Simulation summary

Formula; Space group; Case; Method; N(E) within ~0.4 eV of EF [states/eV per atom]
trigonal AlInPSb; No. 156; -; r²SCAN; 0.074
orthorhombic Hf4CN; No. 65; substitutional vanadium impurity at the Hf site (next to 1 C and 2 N), 12.5% V substitution; rSCAN; 0.428